Simulation summary

crystal, space group, system, method, remark, formation energy per atom [eV/atom], experiment
GaS, P63/mmc, started as NiAs type, PET-OMat-S (machine-learned potential), -, -0.31, "GaS (hexagonal, P63/mmc): formation enthalpy -1.084 eV/atom (298 K)"
ordered Si₀.₅Ge₀.₃₇₅Sn₀.₁₂₅, "Cmm2, No. 35", -, MACE-MPA-0 (machine-learned potential), -, 0.06, -
Ni₅B₂, "Cmmm, No. 65", -, HSE06, doubtful: it includes the strain energy of another functional's geometry, -0.09, -
åkermanite (Ca₂MgSi₂O₇), -, -, SevenNet-l3i5 (machine-learned potential), -, -2.97, "formation enthalpy -3878.3 kJ/mol, or -3.3497 eV/atom (akermanite, 298.15 K)"
Zn₅SnSe₄Te₂, "Pmm2, No. 25", -, PET-MAD-S 1.6 (machine-learned potential), -, -0.20, -
Cs2SnF4I2, I4/mmm, -, r2SCAN, -, -2.35, -
ZrIrSi, "P-62m, No. 189", -, PBEsol, -, -1.14, -
Mg₃Hg₄Se₇, "R3m, No. 160", "R3m ordering, 29% unlike pairs", PBEsol, -, -0.63, -
AlBiTe, Cmc21, -, OFR2, doubtful: it includes the strain energy of another functional's geometry, -0.12, -
Ba₂SrCl₆, "P-62m, No. 189", -, vdW-DF3-opt2, -, -2.82, -
Rh₃Te₄, "C2/m, No. 12", -, r2SCAN-L, doubtful: it includes the strain energy of another functional's geometry, -0.38, -
ZrW₂CrN₂, "P4mm, No. 99", -, RPA@r2SCAN, -, -0.59, -